At the HSE06 level, the chalcopyrite copper aluminium ditelluride (110) surface (t_film = 8.5 Å) shows an ionization potential of 5.6 eV. According to PBEsol, GeSi2O6 [C2] has a volume of 13 Å³ per atom. According to PBE, the (100) surface of PdNiGe [P4/nmm] (7.3 Å film) has a mean distance to the nearest neighbour of 2.414 Å, a distance between the film's outermost nuclei of 5.582 Å and a shortest distance between two atoms of 2.359 Å. According to r2SCAN, Si4Ge3C [P-43m] (remark: doubtful: it includes the strain energy of another functional's geometry) has an energy of formation of 0.2 eV per atom. At the PBEsol level, a (001)-oriented film of In2Sn (approximately 7 Å in thickness, {110}-oriented with respect to the parent tetragonal axes) shows a density of states within about 0.2 eV of the Fermi level of 0.479 states/eV per atom. According to vdW-DF-cx, zirconium(III) chloride [P63/mcm] has a density of states within about 0.4 eV of the Fermi level of 0.312 states/eV per atom. At the WC level, an antimony-on-silicon substitution in beta-trisilicon tetranitride (1 out of 12) (remark: doubtful) shows a net spin moment of the cell of 0.333 μB and a largest spin moment on one atom of 0.063 μB. At the PW91 level, the (010) surface of ZrTiSi2 [P21/m] (5.5 Å film) (remark: doubtful: it includes the strain energy of another functional's geometry) shows a surface energy of 1.8 J/m².